DFT results

HF/NiSi(111) with mixed Ni/Si termination
functional: r2SCAN+rVV10//rev-vdW-DF2
remark: the same calculation in rev-vdW-DF2 missed its lab check on binding energies
free energy of adsorption with harmonic vibrational contributions at 200 °C and 10 Pa: 0.66 eV
free energy of adsorption with harmonic vibrational contributions at 300 °C and 10 Pa: 0.85 eV
free energy of adsorption with harmonic vibrational contributions at 400 °C and 10 Pa: 1.04 eV